{"compound": "tetragonal LuYCo2C2", "space_group": "P42/mcm, No. 132", "method": "r²SCAN", "net magnetic moment [μB per atom]": 0.00}
{"compound": "triclinic K2Mn7Fe4O20(OH)2", "space_group": "P-1, No. 2", "method": "r²SCAN+U", "volume [Å³ per atom]": 10.2}
{"compound": "B2 FeRh", "space_group": "Pm-3m", "system": "(211) surface", "method": "r²SCAN", "surface energy [J/m²]": 2.34}
{"compound": "BiNiO2F", "space_group": "Cc", "method": "r²SCAN+rVV10", "volume [Å³ per atom]": 12.7}
{"compound": "orthorhombic Cr2Se2S", "space_group": "Pbcn, No. 60", "method": "r²SCAN+rVV10", "shear modulus [GPa]": 58, "Young's modulus [GPa]": 146}
{"compound": "tetragonal LiY2CoC2", "space_group": "P42/mnm, No. 136", "method": "r²SCAN", "bulk modulus [GPa]": 100}
{"compound": "tetragonal Na4MnO4", "space_group": "P-421c, No. 114", "method": "r²SCAN+U", "volume [Å³ per atom]": 13.1}
{"compound": "monoclinic SrCuZnF7", "space_group": "P21/m, No. 11", "method": "r²SCAN", "volume [Å³ per atom]": 12.6}
{"compound": "triclinic GaAlBN3", "space_group": "P1, No. 1", "method": "r²SCAN", "volume [Å³ per atom]": 10.0}
{"compound": "trigonal Nb3Fe8Zn", "space_group": "P3m1, No. 156", "method": "r²SCAN", "volume [Å³ per atom]": 13.2}
{"compound": "orthorhombic YWB4", "space_group": "Cmmm, No. 65", "method": "r²SCAN", "net magnetic moment [μB per atom]": 0.00}
{"compound": "trigonal Fe6CoIrPt", "space_group": "P-3m1, No. 164", "system": "(0001) surface plane", "method": "r²SCAN", "work function [eV]": 3.84}
{"compound": "tetragonal AuBO2", "space_group": "I-4m2, No. 119", "method": "r²SCAN", "volume [Å³ per atom]": 10.0}
{"compound": "Mn6Ni5Cu25", "space_group": "P4/mmm", "method": "r²SCAN", "formation energy [eV per atom]": -0.05}
{"compound": "orthorhombic Nb2InSn", "space_group": "Pmm2, No. 25", "method": "r²SCAN", "density [g/cm³]": 8.49, "energy above competing phases [meV/atom]": 131, "cohesive energy [eV/atom]": 4.68, "states at Fermi level [per eV per atom]": 0.58}
{"compound": "triclinic P2O2Te", "space_group": "P1, No. 1", "method": "r²SCAN+rVV10", "density [g/cm³]": 3.87, "energy above competing phases [meV/atom]": 58, "cohesive energy [eV/atom]": 4.21}